When the Na_Mg-Ti_Mg complex in rocksalt MgO (charge 0, spin 1/2, about Cs symmetry, nucleus: Na with 6 O at 2.19 to 2.24 Å, part of the defect, 2.97 Å from the atom with the most spin) is calculated with r2SCAN on HSE06 geometries, the ²³Na quadrupolar coupling constant CQ is -0.49 MHz and the Voronoi spin population of the atom is 0.001 electrons.